First-principles data

| compound | space group | theory | electronic DOS at the Fermi energy [per eV per atom] |
|---|---|---|---|
| AgAu2Cd4 | R-3m | r²SCAN | 0.29 |
| orthorhombic La2CoN3 | Immm | r²SCAN | 0.25 |
| TaRu2P | Pnma | r²SCAN | 0.30 |
| monoclinic Ba3Pd2Sn4 | C2/m | r²SCAN | 0.51 |
| tetragonal HfNiAl2 | P4/mmm | r²SCAN | 0.38 |
| trigonal HfV3C2As2 | P3m1 | r²SCAN | 0.31 |
| hexagonal Hf3Se4 | P6_3/m | r²SCAN | 0.20 |
| hexagonal LuNiZn4 | P-6m2 | r²SCAN | 0.45 |
| rhombohedral CoPd2Ag | R-3m | r²SCAN | 0.79 |
| Ta14AuS2 | R-3 | r²SCAN | 0.68 |
| Sr2La4P3O2 | I4/mmm | r2SCAN+rVV10 | 0.19 |
| Sc8AlC4 | I4/m | r²SCAN | 0.58 |
| monoclinic Rb8Ru3O8 | C2/m | r2SCAN+rVV10 | 0.55 |
| orthorhombic CoZnSn | Pnma | r²SCAN | 0.55 |
| tetragonal La5MgIn4 | P4/mmm | r²SCAN | 0.75 |
| monoclinic Sc2Pd3Au2 | C2/m | r²SCAN | 0.40 |
| trigonal Cr5Se6 | P-31c | r²SCAN | 0.37 |
| tetragonal TiCo4Al5 | P4/mmm | r²SCAN | 0.43 |
| tetragonal Ca2MgAg | P4/mmm | r²SCAN | 0.80 |
| hexagonal Ti3Mn3GeSi2 | P-62m | r²SCAN | 0.41 |
| rhombohedral Y2RuZn3 | R-3m | r²SCAN | 0.53 |
| orthorhombic Sr2Ca3Mg | Cmmm | r²SCAN | 1.08 |
| rhombohedral ordered BaMg1.5Zn0.5 | R-3m | r²SCAN | 1.11 |
| orthorhombic YZr2As3 | Immm | r²SCAN | 0.37 |